DFT results

compound	space group	method	remark	E_form [eV atom⁻¹]
orthorhombic intermetallic RuFeIr4	Pmmm, #47	MACE-MPA-0 (machine-learned potential)	-	0.0
Pt4Cu5	I4/mmm	mBEEF	doubtful: it includes the strain energy of another functional's geometry	-0.1
monoclinic intermetallic Pd7Pb8	P2/m, #10	r2SCAN	-	-0.3
Ni6Sn4InBi	Amm2	TM	doubtful: it includes the strain energy of another functional's geometry	-0.2
orthorhombic Mg4CoRh3Si2 (magnesium cobalt rhodium silicide)	Amm2, #38	PBEsol	-	-0.5
TiPtAu	P4/nmm	AM05	doubtful: it includes the strain energy of another functional's geometry	-0.7
rhombohedral Sn3SiGe	R3m, #160	vdW-DF2	doubtful: it includes the strain energy of another functional's geometry	0.2
trigonal NaCu4S4 (sodium copper sulfide)	P-3m1, #164	AM05	doubtful: it includes the strain energy of another functional's geometry	-0.3
tetragonal MgHgSi2P4	I-4, #82	PET-OMAD-S+D3(BJ) (machine-learned potential)	-	-0.2
tetragonal ScZrTaO6 (scandium zirconium tantalum oxide)	P42nm, #102	r2SCAN	-	-3.5
Y2Ti2Ga2B	C2/m	MACE-MPA-0 (machine-learned potential)	-	-0.3
monoclinic Zr4Fe2Pt2SbAs3	C2, #5	HSE06	-	-0.8
monoclinic WMo4S4Se6	Cm, #8	r2SCAN	doubtful: it includes the strain energy of another functional's geometry	-0.8
orthorhombic intermetallic Sc2Cu2Sn	Cmmm, #65	r2SCAN	-	-0.5
MgAg2TiS4	I-4	PET-OMat-S+D3(BJ) (machine-learned potential)	-	-0.9
IrCo2Al4	R-3m	PBEsol	-	-0.6
Zr3Sb4	I4/mmm	r²SCAN+SOC	doubtful: it includes the strain energy of another functional's geometry	-0.6
trigonal SrPtWO6 (strontium platinum tungsten oxide)	P312, #149	SCAN+rVV10	doubtful: it includes the strain energy of another functional's geometry	-2.1
tetragonal Sc5SiS4	I4/m, #87	MS-B86bl	doubtful: it includes the strain energy of another functional's geometry	-1.6
monoclinic intermetallic MnAg7AuCu2	Cm, #8	r2SCAN	-	0.0
Sc2InSe	R-3m	SevenNet-0 (machine-learned potential)	doubtful: it relaxed to a cell whose proportions differ from the given one's by over 8%	-1.1
LaLu3Te2SeS	Pm	PBEsol	-	-1.6
orthorhombic intermetallic HfTiPd4	Cmmm, #65	MACE-MPA-0 (machine-learned potential)	-	-0.7
Cd2Hg2SiGeSe8	C2	LAK	doubtful: it includes the strain energy of another functional's geometry	-0.4